DFT results

* Ge–H bond scission by HF<sub>2</sub>⁻(aq) in the Ge(GeH<sub>3</sub>)<sub>2</sub>F-H cluster model of germanium, 3 additional explicit water molecules, 1 M etchant, associative mechanism: ωB97M-V/SMD//B3LYP-D4 (remark: this method missed its lab check; no saddle was found, so a constrained structure stands in for it) electronic energy change from the separated reactants to the first transition state (forming the Ge-F bond) -22.2 kJ/mol
* HF-mediated hydrolysis of the Si–Br bond on halogen-etched silicon in aqueous media (cluster model: Si(SiH<sub>3</sub>)<sub>3</sub>–Br), 3 additional explicit water molecules, 1 M etchant, associative mechanism: ωB97M-V/SMD//B3LYP-D4 (remark: this method missed its lab check; no saddle was found, so a constrained structure stands in for it) electronic energy change from the separated reactants to the first transition state (forming the Si-O bond) -13.7 kJ/mol
* reaction of H<sub>2</sub>O<sub>2</sub> with Ge(OH)<sub>3</sub>–OGeH<sub>3</sub> (model compound for GeO<sub>2</sub>) in water that cleaves the Ge–O linkage but not the reagent's O–O bond, 3 additional explicit water molecules, 1 M etchant, associative mechanism: ωB97M-V/SMD//B3LYP-D4 (remark: this method missed its lab check; the vibrations don't confirm a saddle) electronic energy change from the separated reactants to the first transition state (forming the Ge-O bond) -17.8 kJ/mol
* aqueous Si(GeH<sub>3</sub>)<sub>2</sub>F-GeH<sub>3</sub> + HF<sub>2</sub>⁻ reaction (Si–Ge cleavage, SiGe cluster model), 3 additional explicit water molecules, 1 M etchant, associative mechanism: ωB97M-V/SMD//B3LYP-D4 (remark: this method missed its lab check; no saddle was found, so a constrained structure stands in for it) electronic energy change from the separated reactants to the first transition state (forming the Si-F bond) -16.5 kJ/mol, electronic energy of the second transition state (Si–Ge bond breaking) with respect to the isolated reactants -3.5 kJ/mol, electronic energy of the third transition state relative to the separated reactants (Si-F forms and 2 H transfers) 1.2 kJ/mol